compound, symmetry, theory, incompressibility [GPa]
Al2RhTi, No. 123, MACE-MPA-0 (machine-learned potential), 156